rhombohedral Lu5Co2B6 (R-3m)
functional: r2SCAN
mean atomic volume: 14.1 A^3/atom